Computed values

Crystal	Theory	Remark	Activation energy including any defect formation (along [1-20]) [eV]	Activation energy in the easiest direction minus the bulk's [eV]	Activation energy in the easiest direction minus the bulk's, plus the segregation energy [eV]
diffusion of As along the fcc Cu Σ5 (210)[001] symmetric tilt GB	PBEsol	the same calculation in r2SCAN missed its lab check; may depend on the cell's width	1.10	-0.84	-1.48